- amorphous InGaZnO4 of low density (4.75 g/cm³), O atom (bonded to 1 In, 1 Ga and 1 Zn at 1.88 to 2.06 Å), defect-free, quenched sample 5: LAK on r²SCAN geometries (remark: such values missed their lab check; a learned potential made the glass) quadrupole coupling C_Q of ¹⁷O 4.47 MHz